{"formula": "bilayer of α-In2Se3-type In2S3 (fourfold side down) in AbBcA CaAbC stacking", "case": "sites lettered from the bottom, anions in capitals", "xc": "optB86b-vdW", "remark": "not checked against measurements; rough, as the gap is nearly or fully closed; a layer's own planes slip at some shifts, so it may keep its form only by symmetry; sensitive to the choice of valence shells", "energy relative to AbBcA BcCaB stacking [meV per unit cell]": 4.48, "d_int (distance between the layers' facing atomic planes) [Å]": 2.982}